First-principles data

amorphous phase of SnO2, one triplet O2 molecule, at one cell's bottleneck, in a ring of 5 Sn and 5 O atoms, centred 1.43 Å from the nearest atom of the undisturbed glass, closest contact O to O 2.15 Å, at the transition state; r2SCAN+rVV10 (remark: a learned potential made the glass; the search can miss sites where the gas takes an electron or reacts); harmonic wavenumber of the guest with the glass held still (highest mode): 1360 cm-1; harmonic wavenumber of the guest with the glass held still (2nd highest mode): 370 cm-1; harmonic wavenumber of the guest with the glass held still (3rd highest mode): 320 cm-1; harmonic wavenumber of the guest with the glass held still (4th highest mode): 250 cm-1; harmonic wavenumber of the guest with the glass held still (5th highest mode): 200 cm-1
amorphous phase of GeSe, one Ar atom, at one cell's bottleneck, in a ring of 8 Ge and 5 Se atoms, centred 1.97 Å from the nearest atom of the undisturbed glass, closest contact Ar to Se 2.93 Å, at the transition state; r2SCAN+rVV10 (remark: a learned potential made the glass; the top is approximate, as no saddle converged); harmonic wavenumber of the guest with the glass held still (highest mode): 190 cm-1; harmonic wavenumber of the guest with the glass held still (2nd highest mode): 160 cm-1
amorphous phase of ZrSiO4, one triplet O2 molecule, at rest in the lowest-energy site of one cell, centered 2.42 Å from the nearest atom of the pristine glass, shortest O–O contact 2.60 Å; r2SCAN+rVV10 (remark: a learned potential made the glass; the search can miss sites where the gas takes an electron or reacts); harmonic wavenumber of the guest with the glass held still (highest mode): 1640 cm-1; harmonic wavenumber of the guest with the glass held still (2nd highest mode): 200 cm-1; harmonic wavenumber of the guest with the glass held still (3rd highest mode): 200 cm-1; harmonic wavenumber of the guest with the glass held still (4th highest mode): 120 cm-1; harmonic wavenumber of the guest with the glass held still (5th highest mode): 100 cm-1; harmonic wavenumber of the guest with the glass held still (6th highest mode): 80 cm-1
amorphous phase of Na2Si2O5, one H2O molecule, site of lowest insertion energy in one supercell, nearest atom of the unperturbed glass 1.88 Å from its center, tightest contact H–O 1.55 Å, thermal motion neglected; r2SCAN+rVV10 (remark: a learned potential made the glass; bonds of the glass change; for the intact gas, which may also react with the glass); harmonic wavenumber of the guest with the glass held still (7th highest mode): 370 cm-1; harmonic wavenumber of the guest with the glass held still (8th highest mode): 250 cm-1; harmonic wavenumber of the guest with the glass held still (9th highest mode): 170 cm-1
amorphous MgSiO3, one H2O molecule, at one cell's lowest site, centred 1.61 Å from the nearest atom of the undisturbed glass, closest contact H to O 1.29 Å, at rest; r2SCAN+rVV10 (remark: a learned potential made the glass; bonds of the glass change; for the intact gas, which may also react with the glass); harmonic wavenumber of the guest with the glass held still (7th highest mode): 490 cm-1; harmonic wavenumber of the guest with the glass held still (8th highest mode): 270 cm-1; harmonic wavenumber of the guest with the glass held still (9th highest mode): 240 cm-1
amorphous phase of As2Se3, one He atom, guest at the saddle point, in the migration bottleneck of one glass model, centred 2.15 Å from the nearest atom before gas insertion, tightest contact He to Se 2.62 Å; r2SCAN+rVV10 (remark: a learned potential made the glass; the top is approximate, as no saddle converged); harmonic wavenumber of the guest with the glass held still (highest mode): 430 cm-1; harmonic wavenumber of the guest with the glass held still (2nd highest mode): 270 cm-1
amorphous phase of GeS2, one CO molecule, at one cell's bottleneck, in a ring of 8 Ge and 8 S atoms, centred 2.48 Å from the nearest atom of the undisturbed glass, closest contact O to S 2.95 Å, at the transition state; r2SCAN+rVV10 (remark: a learned potential made the glass); harmonic wavenumber of the guest with the glass held still (highest mode): 2150 cm-1; harmonic wavenumber of the guest with the glass held still (2nd highest mode): 210 cm-1; harmonic wavenumber of the guest with the glass held still (3rd highest mode): 170 cm-1; harmonic wavenumber of the guest with the glass held still (4th highest mode): 110 cm-1; harmonic wavenumber of the guest with the glass held still (5th highest mode): 80 cm-1
amorphous phase of GeO2, one HF molecule, site of lowest insertion energy in one supercell, nearest atom of the unperturbed glass 2.63 Å from its center, tightest contact H–O 1.72 Å, thermal motion neglected; r2SCAN+rVV10 (remark: a learned potential made the glass); harmonic wavenumber of the guest with the glass held still (highest mode): 3280 cm-1; harmonic wavenumber of the guest with the glass held still (2nd highest mode): 730 cm-1; harmonic wavenumber of the guest with the glass held still (3rd highest mode): 640 cm-1; harmonic wavenumber of the guest with the glass held still (4th highest mode): 220 cm-1; harmonic wavenumber of the guest with the glass held still (5th highest mode): 160 cm-1; harmonic wavenumber of the guest with the glass held still (6th highest mode): 110 cm-1
amorphous Ga2O3, one Ar atom, at one cell's bottleneck, in a ring of 5 Ga and 5 O atoms, centred 1.69 Å from the nearest atom of the undisturbed glass, closest contact Ar to O 2.38 Å, at the transition state; r2SCAN+rVV10 (remark: a learned potential made the glass; bonds of the glass change); harmonic wavenumber of the guest with the glass held still (highest mode): 350 cm-1; harmonic wavenumber of the guest with the glass held still (2nd highest mode): 250 cm-1
amorphous phase of TiSi2O6, one Ne atom, at one cell's bottleneck, in a ring of 1 Ti, 7 Si and 8 O atoms, centred 1.75 Å from the nearest atom of the undisturbed glass, closest contact Ne to O 2.46 Å, at the transition state; r2SCAN+rVV10 (remark: a learned potential made the glass); harmonic wavenumber of the guest with the glass held still (highest mode): 240 cm-1; harmonic wavenumber of the guest with the glass held still (2nd highest mode): 180 cm-1
BSG (Si30B8O72, B:Si = 4:15), one CO2 molecule, at one cell's bottleneck, in a ring of 7 Si, 3 B and 10 O atoms, centred 2.44 Å from the nearest atom of the undisturbed glass, closest contact C to O 2.69 Å, at the transition state; r2SCAN+rVV10 (remark: the glass is a bond-switching model); harmonic wavenumber of the guest with the glass held still (7th highest mode): 120 cm-1; harmonic wavenumber of the guest with the glass held still (8th highest mode): 110 cm-1
amorphous phase of GeSe2, one He atom, guest at the saddle point, in the migration bottleneck of one glass model, centred 2.21 Å from the nearest atom before gas insertion, tightest contact He to Se 2.81 Å; r2SCAN+rVV10 (remark: a learned potential made the glass); harmonic wavenumber of the guest with the glass held still (highest mode): 360 cm-1; harmonic wavenumber of the guest with the glass held still (2nd highest mode): 240 cm-1